Calculated properties

DD-PBE0 on HSE06 geometries gives a substitutional copper impurity at the boron site in cubic boron nitride (space group F-43m) (charge -1, spin 1/2, about Cs symmetry, nucleus: Cu with 4 N at 1.81 to 1.82 Å, part of the defect and with the most spin) (remark: transition-metal guests' couplings missed their lab check; much of the isotropic part may be the PAW potential's error; the orbital term is left out, and may be large) an A<sub>iso</sub>(⁶³Cu) of -187 MHz. r2SCAN on HSE06 geometries predicts that interstitial copper next to a substitutional hafnium impurity at the silicon site in low quartz (silicon dioxide) (charge 0, spin 1/2, about C1 symmetry, nucleus: Cu with 2 O at 2.14 to 2.17 Å and 1 Hf at 2.61 Å, part of the defect and with the most spin) (remark: transition-metal guests' couplings missed their lab check; this charge is never the stable one; much of the isotropic part may be the PAW potential's error; the orbital term is left out, and may be large) has an A<sub>iso</sub>(⁶³Cu) of 4552 MHz. HSE06 gives interstitial copper next to a substitutional zinc impurity at the aluminum site in alpha-aluminium oxide (charge +1, spin 1/2, about C1 symmetry, nucleus: Cu with 6 O at 1.95 to 2.09 Å, 1 Zn at 2.18 Å and 1 Al at 2.28 Å, part of the defect and with the most spin) (remark: transition-metal guests' couplings missed their lab check; much of the isotropic part may be the PAW potential's error; the orbital term is left out, and may be large) an A<sub>iso</sub>(⁶³Cu) of -286 MHz. PBEsol on HSE06 geometries gives a substitutional copper impurity at the silicon site in 3C-carborundum (space group F-43m) (3C polytype, charge -1, spin 1, about C3v symmetry, nucleus: Cu with 4 C at 1.99 to 2.02 Å, part of the defect and with the most spin) (remark: transition-metal guests' couplings missed their lab check; much of the isotropic part may be the PAW potential's error; the orbital term is left out, and may be large) an A<sub>iso</sub>(⁶³Cu) of -65.4 MHz.